- Bi12Ir4Ba [#204]: r²SCAN+rVV10 surface energy of the lowest termination of the easiest face 0.51 J/m²
- Ta4Ba3O12 [#123]: r²SCAN surface energy of the lowest termination of the easiest face 0.59 J/m², work function of the lowest termination of the easiest face 1.87 eV
- Ru2Sc3BaGe [#139]: r²SCAN surface energy of the lowest termination of the easiest face 0.26 J/m², work function of the lowest termination of the easiest face 1.98 eV
- Ru3CoSc4 [#139]: r²SCAN surface energy of the lowest termination of the easiest face 1.21 J/m², work function of the lowest termination of the easiest face 2.87 eV
- Al14Th6Y2KTe2 [#166]: r²SCAN surface energy of the lowest termination of the easiest face 0.44 J/m², work function of the lowest termination of the easiest face 1.04 eV
- V2Ac2LaN6 [#139]: r²SCAN surface energy of the lowest termination of the easiest face 0.63 J/m², work function of the lowest termination of the easiest face 1.24 eV
- Ti8Al4CN3 [P-3m1]: r²SCAN surface energy of the lowest termination of the easiest face 1.83 J/m², work function of the lowest termination of the easiest face 4.17 eV
- PdCa3N [#221]: r²SCAN surface energy of the lowest termination of the easiest face 0.66 J/m², work function of the lowest termination of the easiest face 2.62 eV
- Zn2Pt2ScBa3O3 [#129]: r²SCAN surface energy of the lowest termination of the easiest face 0.18 J/m², work function of the lowest termination of the easiest face 2.23 eV
- Sc4GeSe3 [#139]: r²SCAN surface energy of the lowest termination of the easiest face 0.61 J/m², work function of the lowest termination of the easiest face 3.23 eV
- Sc5Si3 [P63/mcm], element: Si: r²SCAN surface energy of the lowest termination of the easiest face 1.41 J/m², share of Si in the easiest face as seen from above 38 %
- InPt2Ca4Ba [#140]: r²SCAN surface energy of the lowest termination of the easiest face 0.47 J/m², work function of the lowest termination of the easiest face 2.27 eV
- Ir4LaCsGe2Si2 [#123]: r²SCAN surface energy of the lowest termination of the easiest face 0.15 J/m², work function of the lowest termination of the easiest face 1.92 eV
- Y4ThN5 [C2/m]: r²SCAN surface energy of the lowest termination of the easiest face 1.11 J/m², work function of the lowest termination of the easiest face 1.60 eV
- Nb2O5 [#12]: r²SCAN+rVV10 surface energy of the lowest termination of the easiest face 0.58 J/m²
- cubic Laves phase Ir2Ca: r²SCAN surface energy of the lowest termination of the easiest face 1.17 J/m², work function of the lowest termination of the easiest face 1.89 eV
- La4BaAs4S [#139]: r²SCAN+rVV10 surface energy of the lowest termination of the easiest face 0.40 J/m²
- Ga2Sc4YSrSi2S2 [#59]: r²SCAN surface energy of the lowest termination of the easiest face 0.40 J/m², work function of the lowest termination of the easiest face 1.47 eV
- CsRuRh3GeAs2 [Cmmm]: r²SCAN surface energy of the lowest termination of the easiest face 0.31 J/m²
- Zr6Sc6Sr2BaSb6S3 [#59]: r²SCAN surface energy of the lowest termination of the easiest face 0.39 J/m², work function of the lowest termination of the easiest face 1.17 eV
- Ca9ReO9 [P4/nmm]: PBEsol surface energy of the lowest termination of the easiest face 0.70 J/m², work function of the lowest termination of the easiest face 1.21 eV
- Sc6AsS5 [C2/m]: r²SCAN surface energy of the lowest termination of the easiest face 0.65 J/m², work function of the lowest termination of the easiest face 2.85 eV
- Ir2Co6Mn [#162], element: Ir: r²SCAN surface energy of the lowest termination of the easiest face 1.75 J/m², work function of the lowest termination of the easiest face 5.02 eV, share of Ir in the easiest face as seen from above 62 %
- Nb2Ba2O5N [#139]: r²SCAN surface energy of the lowest termination of the easiest face 0.59 J/m²